Simulation summary

derived from r2SCAN and from the RPA on the volume (on r2SCAN's orbitals) predicts that Zn2TeS (Cm) has a shrinkage by the RPA of -0.1 %.